Computed values

| Crystal | Symmetry | Functional | Voigt–Reuss–Hill shear modulus [GPa] | VRH Young's modulus [GPa] | Poisson's ratio (Hill) | Longitudinal wave velocity of the polycrystalline aggregate [km s⁻¹] | Speed of sound (shear waves, polycrystal) [km s⁻¹] | Debye temperature from elastic constants [K] |
|---|---|---|---|---|---|---|---|---|
| Hf2ZrTe3H6 | Cm | DFT-PBEsol | 64.62 | 158.6 | 0.227 | 4.611 | 2.739 | 379.7 |